Simulation summary

DFT-PBEsol gives ordered Mg₀.₂₅Cd₀.₅Hg₀.₂₅Te (space group Cm, monoclinic) an average nearest-neighbor distance at the 4-coordinate Te site of 2.809 Å.
DFT-r2SCAN gives Pt₅Te₄ (space group P2₁/c, monoclinic) an average nearest-neighbor distance at the 4-coordinate Te site of 2.636 Å.
DFT-r2SCAN gives ordered Mg₀.₂₅Hg₀.₇₅Te (space group Pm, monoclinic) an average nearest-neighbor distance at the 4-coordinate Te site of 2.836 Å.
DFT-PBE predicts that Cu₂CoSnTe₄ (space group C2, monoclinic) has an average nearest-neighbor distance at the 4-coordinate Te site of 2.647 Å.